According to HSE06, orthorhombic AgCNS (Pnnm) (-3% biaxial strain in the (001) plane) has a calculated smallest direct gap of 3.433 eV. At the HISS level, AlO6Pb2Ta (Pmm2) shows a calculated smallest direct gap of 3.306 eV and a hole mass (harmonic mean over directions) of 0.491 m_e. At the PBEsol+D3 level, BaN2Sr4Te2 (C2/m) (remark: doubtful: it relaxed to a cell whose proportions differ from the given one's by over 8%) shows a calculated smallest direct gap of 1.093 eV. According to PBE0@PBE, zinc-blende AlAs (F-43m) (at 1.5 GPa) has a calculated smallest direct gap of 3.614 eV. As measured, AlAs (F-43m) at ambient pressure has a smallest direct gap of 3.13 eV. According to AK13, Ca2MoO5 (C2) (at 6 GPa) has a calculated smallest direct gap of 3.493 eV. According to HSE06+D3(BJ), MgSe4Tl2 (R-3m) has a calculated smallest direct gap of 0.716 eV. According to HSE06, AgCdGaSe3 (Cm) (with the lattice vectors of AgCdInSe3) has a calculated smallest direct gap of 0.718 eV. At the GLLB-SC level, β-NaFeO2-type zinc germanium dinitride shows a calculated smallest direct gap of 3.092 eV. Experiment gives ZnGeN2 (Pna21) a band gap of 3.2 eV.